According to r2SCAN with HSE06 band edges, interstitial W in tetragonal PbTiO3 in P4mm (in the growth that favours it most, with chemical potentials relative to the elements of -1.73 eV for W) (remark: a lower state may be missing; an unsure finite-size correction; the guest may have taken a host atom's site; not checked against measurements) has a formation energy with Fermi level at valence band top (charge +6) of -5.72 eV, a formation energy with Fermi level at valence band top (charge +5) of -3.99 eV and a formation energy with Fermi level in mid gap of 3.45 eV.
According to HSE06 (partly with r2SCAN force constants) + T-matrix and Boltzmann transport, a substitutional boron impurity at the silicon site (B_Si) in β-Si₃N₄ (charge -1, no free-carrier scattering, 1e20 defects/cm³, 300 K, relaxation-time approximation) (remark: the same calculation in r2SCAN missed its lab check on dopants that give free carriers; the defect's scattering is probably a little low; this method makes the pure crystal's conductivity far too high) has a phonon frequency (below which 50% of the heat is carried) of 4.5 THz and a phonon mean free path (below which 50% of the heat is carried) of 300 nm.
At the PBE0-D3(BJ) level, gaseous [Zr(OMe)4]2 shows a dipole moment of 0.15 D, a HOMO energy of -7.32 eV, a calculated HOMO-LUMO gap of 7.02 eV, a zero-point energy of 873.0 kJ/mol, a standard entropy at 298 K of 881 J/(mol K) and a harmonic wavenumber of the strongest infrared band of 1213 cm-1.
At the r2SCAN+rVV10 level, the reaction SiMe(NMe2)3 → SiMe(NMe2)2* + NMe2* (SiMe(NMe2)3 = tris(dimethylamino)(methyl)silane) on a-HfO₂ (6.7 OH/nm²) (1.19 nm² cell) (remark: one patch of a glass that a learned potential made) shows a Si-O distance at the transition state (a bond that the reaction forms) of 1.77 Å, a N-Hf distance at the transition state (a bond that the reaction forms) of 2.33 Å, a Si-N distance at the transition state (a bond that the reaction breaks) of 2.37 Å and a lower bound on the transition state's imaginary frequency of 89 cm-1.